Calculated properties

Task: estimate the r2SCAN result for YZr2Ga9 intermetallic in P4/mmm (remark: doubtful).
Answer: density of states within about 0.4 eV of the Fermi level 0.363 states/eV per atom

Q: What does BLYP give for Ge3SiC in Cm?
A: The density of states within about 0.4 eV of the Fermi level is 0.051 states/eV per atom.